Computed values

## alpha-AgSO4 (C2/c, #15)
r2SCAN+rVV10 results
net moment: 0.00 μB per atom

## Mn4Co5Ga (R-3m)
DFT-r2SCAN results
remark: the magnetic order is undecided
net moment: 0.00 μB per atom

## Cu5Mg (R32, #155)
MS2 results
net moment: 0.00 μB per atom

## TlBi11In20Se48 (F222)
HSEsol results
net moment: 0.00 μB per atom

## baddeleyite-type TaON
DFT-HSE06 results
net moment: 0.00 μB per atom

## BaLa2CoO5 (P4/mbm)
DFT-r2SCAN results
net moment: 0.11 μB per atom

## NiLaSi2 (Cmcm, #63)
DFT-r2SCAN results
net moment: 0.00 μB per atom

## Al10Sr5Si14O48 (P1, #1)
DFT-HSE06 results
net moment: 0.00 μB per atom

## Al4Fe3Mn (P4/mmm, #123)
DFT-r2SCAN results
net moment: 0.00 μB per atom

## SnGe23O48 (C2, #5)
r2SCANh results
net moment: 0.00 μB per atom

## GaAuTi6 (Pm-3, #200)
r2SCAN+rVV10 results
remark: the magnetic order is undecided
net moment: 0.00 μB per atom

## Mn3B (Cmcm)
DFT-r2SCAN results
net moment: 0.00 μB per atom

## PbSe2 (P-3m1, #164)
vdW-DF3-opt2 results
net moment: 0.00 μB per atom

## Bi16CaSr7O48 (P-31m, #162)
DFT-HSE06 results
net moment: 0.00 μB per atom

## ordered Hf1.5Zr0.5C (R-3m, #166)
DFT-r2SCAN results
net moment: 0.00 μB per atom

## In7Ag12Ba2 (P-6, #174)
DFT-r2SCAN results
net moment: 0.00 μB per atom

## Zn4Mg8Sr (I4/mmm, #139)
DFT-r2SCAN results
net moment: 0.00 μB per atom

## Ta2Zr3C5 (R-3m, #166)
r2SCAN+rVV10 results
net moment: 0.00 μB per atom

## Al2Ge2O7 (C2/c, #15)
DFT-PBEsol results
net moment: 0.00 μB per atom

## argyrodite GaAg9Se6 (P213, #198)
r2SCAN+rVV10 results
net moment: 0.00 μB per atom

## Ti4Ca3BaO12 (P4/mmm, #123)
DFT-r2SCAN results
net moment: 0.00 μB per atom

## 1T-SiTe2 (P-3m1)
r2SCAN+rVV10 results
net moment: 0.00 μB per atom

## Rh3TbB2 (P6/mmm, #191)
DFT-r2SCAN results
remark: 4f moments left out
net moment: 0.00 μB per atom

## ZnPdNd (P-62m, #189)
DFT-r2SCAN results
remark: 4f moments left out
net moment: 0.00 μB per atom

## B2 RuSi
DFT-PBEsol results
net moment: 0.00 μB per atom

## CdSrGe (Pnma, #62)
DFT-r2SCAN results
net moment: 0.00 μB per atom

## Mg2CdZn2Se5 (C2)
r2SCAN+rVV10 results
net moment: 0.00 μB per atom

## Hf3NaTe6 (P-3m1, #164)
rev-vdW-DF2 results
net moment: 0.00 μB per atom

## Ti8La7BaSb8O48 (C2, #5)
r2SCANh results
remark: the magnetic order is undecided
net moment: 0.01 μB per atom

## NbO (Pm-3m, #221)
DFT-r2SCAN results
net moment: 0.00 μB per atom

## MnLaSbO6 (P312, #149)
r2SCANh results
net moment: 0.00 μB per atom

## CaSiP2 (P41212, #92)
DFT-r2SCAN results
net moment: 0.00 μB per atom